{"formula": "AuLiTe", "sg": "Fddd, orthorhombic", "xc": "r²SCAN", "volume [Å³ per atom]": 26.5}
{"formula": "HfSr2GeO6", "sg": "Fm-3m, cubic", "case": "constrained to the Sr2HfSnO6 lattice", "xc": "B3LYP", "calculated band gap [eV]": 5.33}
{"formula": "ReSnS4", "case": "nanosheet", "xc": "GGA-PBE", "remark": "doubtful", "density of states within about 0.2 eV of the Fermi level [states/eV per atom]": 0.165}
{"formula": "GaAlN2", "sg": "P3m1, trigonal", "xc": "SCAN", "hole mass (harmonic mean over directions) [m_e]": 0.716}